Simulation summary

Formula; Case; Method; Remark; Result
adsorbate-free Ru(0001); "surface Ru atom (bonded to 9 Ru, and to Ta of the adsorbate; 0.1 Å above the adsorbate-free surface's top heavy atom) beside reacted Ta(NMe2)5 (split into C8H24N4Ta (on Ru) and C2H6N (on Ru)), coverage = 0.99/nm2"; PBEsol ΔSCF on r²SCAN+rVV10 geometries; "its lab check passed, but had no case like this; other products may be lower"; "Fermi-referenced Ru 3d5/2 XPS binding energy calibrated to a single measured peak 279.68 eV; Ru 3d5/2 binding energy shift relative to the substrate peak -0.31 eV"
bare RuAl (110) substrate; "surface Ru atom (bonded to 6 Al and 4 Ru, and to O and C of the adsorbate; 0.1 Å above the adsorbate-free surface's top heavy atom; one of 2 alike) beside reacted Cr(CO)6 (split into C5CrO5 (on Al and Ru) and CO (on Al and Ru)), coverage = 1.00/nm2"; r²SCAN ΔSCF on r²SCAN+rVV10 geometries; "its lab check passed, but had no case like this; its calibration, in a metal, may not carry over; other products may be lower"; Fermi-referenced Ru 3d5/2 XPS binding energy calibrated to a single measured peak 278.90 eV